We ran rev-vdW-DF2 on the band of the torsion of OH bonded to Si (2 modes per cell) at the reacting site before the step Hf-O-H* + SiCl4 → Hf-O-SiCl3* + HCl (earlier: HfCl4 binds at O-H and loses Cl as HCl, then H2O replaces the grafted group's Cl with OH, releasing HCl (three times)) on α-cristobalite SiO2(101) with 4.9 single silanols per nm² (1.6 nm² cell) (remark: not checked against measurements) and found that its per-cell infrared absorption intensity for light polarized normal to the surface is 34 km/mol. When the band of the bend of SiH bonded to three Si (18 modes per cell) on (111) face of silicon with one hydrogen atom chemisorbed on each outermost atom (cell area 1.2 nm²) is calculated with DFT-PBEsol (remark: not checked against measurements), the per-cell infrared absorption intensity for light polarized normal to the surface is 0.0 km/mol.